Bi₃LiNa₂S₈Zr [#12] was studied in r2SCAN meta-GGA, where its ΔE_f equals -1.06 eV atom⁻¹. CoPt₇Si₂ [#139] was studied in r2SCAN meta-GGA, where its ΔE_f equals -0.50 eV atom⁻¹.